{"formula": "Ge4TeSe3", "sg": "R-3m", "case": "elements: metals", "xc": "r²SCAN+rVV10", "energy of the cheapest swap of two unlike atoms [eV]": 1.64}
{"formula": "YBiAlRhO6", "sg": "P-1", "case": "interstitial Na (Na_i)", "xc": "r²SCAN, against HSE06's band edges", "defect's donor level, below the conduction-band bottom [eV]": 1.05, "defect's acceptor level, above the valence-band top [eV]": 2.16, "defect's deepest level, from the nearer band edge [eV]": 1.05}